Simulation summary

Q: What does PBEsol give for the (1 1 0) surface of TiV2Ir [Ama2, orthorhombic] (t_film = 3.9 Å)?
A: The density of states within about 0.2 eV of the Fermi level is 1.457 states/eV per atom.

Task: estimate the r²SCAN+rVV10 result for MoCuRu3Ni3 [Pmm2, orthorhombic].
Answer: density of states within about 0.4 eV of the Fermi level 0.965 states/eV per atom and energy of mixing from MoRu4Ni3 and MoCu4Ni3 in the Pmm2 structure -17.51 meV/atom

Q: What does optB86b-vdW give for Mg6Ir2Ag [P-3m1, trigonal] (remark: doubtful: it includes the strain energy of another functional's geometry)?
A: The energy of formation is -0.27 eV per atom.

Task: estimate the vdW-DF2 result for a (100) slab of LaPdGe2Si (~11 Å thick, indexed on the ordered crystal's axes).
Answer: density of states within about 0.2 eV of the Fermi level 0.422 states/eV per atom

Q: What does HSE06 give for InGaAl4P2Sb4 [Cm, monoclinic]?
A: The volume is 26.9 Å³ per atom.

Task: estimate the r2SCAN result for In incorporated on the Al sublattice (In_Al) (site 3 of 7) in ordered Ga0.125Al0.875Sb [P3m1, trigonal] (1-in-21 replacement).
Answer: lattice constant a 4.360 Å, lattice constant c 28.75 Å, mean distance from the doped site to its 4 nearest neighbours 2.804 Å and change in volume per atom 0.724 %

Q: What does HISS give for a neutral Ga-site vacancy (V_Ga) in Hf3Ta2Ga3 [P-31m, trigonal] (supercell of 48 atoms)?
A: The density of states within about 0.4 eV of the Fermi level is 0.381 states/eV per atom.

Q: What does HISS give for Fe5Ag2Pt2Ni [Pmm2, orthorhombic]?
A: The density of states within about 0.4 eV of the Fermi level is 0.303 states/eV per atom, the spin polarisation near the Fermi level is -41.25 % and the largest spin moment on one atom is 3.430 μB.

Q: What does PBEsol give for Cs3Tl2GaO6 [C2/m] (remark: doubtful)?
A: The hole mass (harmonic mean over directions) is 1.493 m_e.

Task: estimate the HSE06 result for B replacing Zn (next to 4 Se) in SSe3Zn4 [Amm2] (1-in-16 replacement).
Answer: computed widest gap near the Fermi level 2.427 eV and computed gap between filled and empty levels 0.000 eV

Q: What does mBEEF give for Ag2In2GeO6 [C2/m, monoclinic] (remark: doubtful: it includes the strain energy of another functional's geometry)?
A: The energy of formation is -1.36 eV per atom.

Task: estimate the rVV10 result for a neutral Ti-on-Te antisite (Ti_Te) (next to 2 Ni and 2 Ti) in TiNi2Te3 [P21/m, monoclinic] (24-site supercell, all Δμ = 0 relative to the elemental phases).
Answer: defect formation energy 2.47 eV